| compound | system | theory | remark | core-level Ru 3d5/2 binding-energy shift (relative to the substrate's own line) [eV] |
|---|---|---|---|---|
| clean RuAl(110) surface | surface Ru atom (bonded to H, 6 Al and 4 Ru, and to Si of the adsorbate; 0.1 Å above the adsorbate-free surface's top heavy atom; one of 2 alike) beside reacted SiH3Cl (split into SiH (on Ru), 2 × H (on Ru) and Cl (on Al and Ru)), adsorption density 1.00 nm⁻² | RPBE ΔSCF on r2SCAN+rVV10 geometries | its lab check passed, but had no case like this; other products may be lower | 0.36 |